First-principles data

Task: estimate the r²SCAN result for V₂AlK₃O₈ in P3̄m1.
Answer: formation energy per atom -2.64 eV/atom

Task: estimate the r²SCAN result for V₂HgO₆ in C2.
Answer: ρ 3.28 g/cm3 and cohesive energy Ec 4.98 eV/atom

Q: What does GGA-PBE give for NiFe2F8 in Immm?
A: The ρ is 3.86 g/cm3, the ΔE vs. competing phases is 85 meV/atom and the cohesive energy Ec is 4.15 eV/atom.

Task: estimate the HSE result for Na₂SO₃ in P3̄.
Answer: calculated bandgap energy 6.44 eV

Task: estimate the r2SCAN+D3 result for rock-salt EuS.
Answer: largest atom-resolved magnetic moment 6.78 Bohr magnetons, saturation magnetization 1.64 T, absolute value of the spin polarization at EF 83 % and min(E_non-FM) − EFM 27 meV per magnetic atom
In experiments on it, the saturation magnetisation is 1.488 T (0 K).

Task: estimate the r2SCAN+rVV10 result for MnVO₅P in C2/c.
Answer: ρ 4.17 g/cm3, ΔE vs. competing phases 18 meV/atom and cohesive energy Ec 5.74 eV/atom

Task: estimate the HSE06+D3 result for AuLiBr₄ in C2/c.
Answer: formation energy per atom -0.67 eV/atom

Q: What does GGA-PBE give for In₄Au₁₁Eu₅ in I4?
A: The ρ is 12.09 g/cm3, the ΔE vs. competing phases is 20 meV/atom, the cohesive energy Ec is 3.25 eV/atom and the Fermi-level density of states is 0.74 per eV per atom.

Task: estimate the r²SCAN result for Co₂BeRb₂Se₄ in P4₂/nnm.
Answer: ρ 4.49 g/cm3 and cohesive energy Ec 3.60 eV/atom

Q: What does r2SCAN+U give for InMnO₃ in R3?
A: The calculated bandgap energy is 0.39 eV.

Q: What does r2SCAN+rVV10 give for Cu₂IO₆ in C2/c?
A: The calculated bandgap energy is 0.19 eV.

Q: What does r²SCAN give for Ga3Se2S in P3m1?
A: The volume per atom is 24.6 Å^3/atom.